r²SCAN+rVV10 gives K3Sc2VSe6 (C2/m) a band centre from the valence band top (filled shells, Se 4p) of -2.14 eV.
r2SCAN meta-GGA predicts that CeHS (P63/mmc) has a band centre from the valence band top (filled shells, S 3p) of -3.67 eV.
r²SCAN+U+rVV10 predicts that CsPb2CrBr8 (P-1) has a band centre from the valence band top (filled shells, Cr 3d) of -2.22 eV, an electrons per atom (filled shells, Br 4p) of 5.4 and a band centre from the valence band top (filled shells, Br 4p) of -1.66 eV.
r²SCAN+rVV10 predicts that RbHgTaBr6 (P-31c) has a band centre from the valence band top (filled shells, Br 4p) of -2.96 eV.
r²SCAN+rVV10 predicts that Li2BaGeSe3S (Cm) has a band centre from the valence band top (filled shells, Se 4p) of -1.73 eV, an electrons per atom (filled shells, S 3p) of 5.0 and a band centre from the valence band top (filled shells, S 3p) of -2.09 eV.
r2SCAN meta-GGA gives TlMnAs3S6 (P31c) a band centre from the valence band top (filled shells, As 4s) of -10.74 eV, an electrons per atom (filled shells, As 4p) of 2.7, an electrons per atom (filled shells, S 3p) of 4.5 and a band centre from the valence band top (filled shells, S 3p) of -3.02 eV.
r²SCAN+rVV10 gives GaTeBr (Cmc21) a band centre from the valence band top (filled shells, Te 5p) of -2.09 eV, an electrons per atom (filled shells, Br 4p) of 5.3 and a band centre from the valence band top (filled shells, Br 4p) of -1.90 eV.
r²SCAN+rVV10 gives Na5AsS4Cl2 (Amm2) a band centre from the valence band top (filled shells, Cl 3p) of -2.39 eV.
r²SCAN+rVV10 predicts that Rb2GeSe3 (P-1) has a band centre from the valence band top (filled shells, Se 4p) of -1.36 eV.
r²SCAN+U+rVV10 gives NaMnInCl6 (P42nm) a band centre from the valence band top (filled shells, Cl 3p) of -1.86 eV.
r²SCAN+rVV10 gives La2Se2S (Ibam) a band centre from the valence band top (filled shells, S 3p) of -2.29 eV.
r²SCAN+rVV10 gives RbTlCu2Cl4 (I222) a band centre from the valence band top (filled shells, Cu 3d) of -1.09 eV, an electrons per atom (filled shells, Cl 3p) of 5.6 and a band centre from the valence band top (filled shells, Cl 3p) of -3.61 eV.
r²SCAN+U+rVV10 gives SnV2Cl6 (C2/m) a band centre from the valence band top (filled shells, Cl 3p) of -3.96 eV.
r²SCAN+rVV10 predicts that Ba3In2P4 (Pnnm) has a band centre from the valence band top (filled shells, P 3p) of -1.67 eV.
r²SCAN+rVV10 gives In2RuI8 (C2/m) a band centre from the valence band top (filled shells, I 5p) of -2.63 eV.
r²SCAN+U predicts that KAgUCl6 (P-31c) has a band centre from the valence band top (filled shells, U 5f) of -0.77 eV, an electrons per atom (filled shells, Cl 3p) of 5.4 and a band centre from the valence band top (filled shells, Cl 3p) of -2.54 eV.